Computed values

compound, system, theory, remark, "Nb segregation energy relative to the central layer of the film, negative for favorable segregation [eV per Nb]"
"freestanding (100)-oriented ZrO2 thin film 6 cation layers thick, cut from the ferroelectric orthorhombic Pca2_1 phase", "spontaneous polarization along c, 1×2 cell, bare surfaces, co-doped with 1 Nb (on Zr) and 1 N (on O) per 51 Å², dopants in the subsurface (second) cation plane", one-shot HSE06 on r2SCAN+rVV10 orbitals and geometries, the same calculation in r2SCAN+rVV10 missed its lab check; the doped film is only metastable with the dopants in the middle, -0.135